Calculations on Si3Ge (P-4m2) with O on 6.25% of the Ge sites (7.5×10²⁰ cm⁻³) (ordered alloy, periodic array of neutral dopants, at the undoped r2SCAN lattice, site symmetry mm2, no spin-orbit coupling) with TASK on r2SCAN geometries (remark: not checked against measurements) yield a doping-induced conduction band edge shift (aligned at the host cores) of 0.222 eV, a Bloch spectral weight of the CB edge of 84 % and an O character of the CBM of 3.3 %.
Calculations on 2H-MoS2 (P63/mmc) with C on 2.08% of the S sites (7.7×10²⁰ cm⁻³) (bulk layered crystal, periodic array of neutral dopants, at the undoped r2SCAN+rVV10 lattice, no spin-orbit coupling) with r2SCAN on r2SCAN+rVV10 geometries (remark: not checked against measurements) yield a doping-induced conduction band edge shift (aligned at the host cores) of 0.066 eV, a Bloch spectral weight of the CB edge of 90 % and a C character of the CBM of 0.4 %.
With r2SCAN on r2SCAN+rVV10 geometries, we obtain for P3̅m1 HfS2 with As at 3.1×10²⁰ cm⁻³ on 1.04% of S sites (non-SOC calculation, bulk layered phase, ordered array of charge-neutral dopants, undoped lattice constants from r2SCAN+rVV10) (remark: not checked against measurements) a doping-induced conduction band edge shift (aligned at the host cores) of 0.009 eV, a Bloch spectral weight of the CB edge of 100 %, an As character of the CBM of 0.1 % and a CBM exchange splitting ΔE_ex (minority − majority) of 0.004 eV.
With TASK on r2SCAN geometries, we obtain for F-43m BP with [Cd_B] = 1.3×10²¹ cm⁻³ (3.12% of B sites) (neutral dopants on a regular lattice, r2SCAN cell of the dopant-free crystal, SOC off) (remark: not checked against measurements; its carriers are neither clearly free nor bound) a doping-induced conduction band edge shift (aligned at the host cores) of 0.087 eV, a Bloch spectral weight of the CB edge of 93 % and a Cd character of the CBM of 2.0 %.
With r²SCAN, we obtain for F-43m 3C-SiC with Mg impurities filling 3.12% of the Si sites (N_Mg = 1.5×10²¹ cm⁻³) (neutral dopants on a regular lattice, r2SCAN cell of the dopant-free crystal, SOC off) (remark: not checked against measurements; its carriers are neither clearly free nor bound) a doping-induced conduction band edge shift (aligned at the host cores) of 0.104 eV, a Bloch spectral weight of the CB edge of 98 %, a Mg character of the CBM of 0.8 % and a CBM exchange splitting ΔE_ex (minority − majority) of 0.013 eV.